## spinel Y2MgS4
r2SCAN meta-GGA results
shear modulus: 27 GPa
Young's modulus: 71 GPa